Simulation summary

According to r2SCAN, SrRhGa2 [Cmcm] has a field gradient Vzz (Ga) of 8.25 ×10²¹ V/m², a field gradient's asymmetry (Ga) of 0.04, a quadrupole coupling size (Ga) of 34.1 MHz and a highest NQR line (Ga) of 17.1 MHz.